Simulation summary

an O vacancy with added H near the interface of SiO2 on Si0.75Ge0.25(001) strained to Si, 5.6 Å into the amorphous SiO2 from interface 1; HISS (remark: one site in one model; the same calculation in HSE06 missed its lab check); E(+1/0) − EV, with EV of Si0.75Ge0.25: 0.61 eV
Pt on Si's site near the interface of pseudomorphic Si0.75Ge0.25 on Si(001), 2.1 Å into the Si0.75Ge0.25 from interface 1, at a site bonded to 4 Si; DFT-HSE06 (remark: one site in one model; one charge is only metastable); E(+2/+1) − EV, with EV of Si0.75Ge0.25: -0.19 eV; CTL (+2/+1) depth below the Si0.75Ge0.25 CBM: 1.10 eV; (+2/+1) charge transition level above the Si VBM: 0.07 eV; trap depth below the Si conduction band, +2/+1 transition: 1.05 eV; E(+1/0) − EV, with EV of Si0.75Ge0.25: -0.01 eV; CTL (+1/0) depth below the Si0.75Ge0.25 CBM: 0.92 eV